Within r²SCAN+U, ahlfeldite (NiSeO₃·2H₂O) is found to have a F_vib(50 K) of 159 meV/atom, a F_vib(100 K) of 158 meV/atom, a F_vib(200 K) of 151 meV/atom, a F_vib(298 K) of 138 meV/atom, a F_vib(600 K) of 73 meV/atom and a F_vib(1000 K) of -59 meV/atom. Sc6Sn2O (P-3m1) was studied in DFT-r2SCAN, where its F_vib(50 K) equals 35 meV/atom, its F_vib(100 K) equals 32 meV/atom, its F_vib(200 K) equals 16 meV/atom, its F_vib(298 K) equals -11 meV/atom, its F_vib(600 K) equals -135 meV/atom and its F_vib(1000 K) equals -359 meV/atom. CuMgP4O12 (C2/c) was studied in DFT-r2SCAN, where its F_vib(50 K) equals 98 meV/atom, its F_vib(100 K) equals 97 meV/atom, its F_vib(200 K) equals 90 meV/atom, its F_vib(298 K) equals 77 meV/atom, its F_vib(600 K) equals 8 meV/atom and its F_vib(1000 K) equals -135 meV/atom. Within r²SCAN+rVV10, AgCr₂Te₄ (Fd-3m, No. 227) is found to have a F_vib(50 K) of 24 meV/atom, a F_vib(100 K) of 18 meV/atom, a F_vib(200 K) of -6 meV/atom, a F_vib(298 K) of -42 meV/atom, a F_vib(600 K) of -196 meV/atom and a F_vib(1000 K) of -460 meV/atom.